Simulation summary

Experimentally, Y3Al5O12 (Ia-3d) has an optical gap of 6.2 eV (garnet, approximate, ultraviolet absorption) and a band gap of 6.6 eV (garnet). HSE predicts that yttrium aluminum garnet (Y3Al5O12) has a calculated direct band gap of 6.26 eV and a calculated band gap including spin-orbit coupling of 6.24 eV.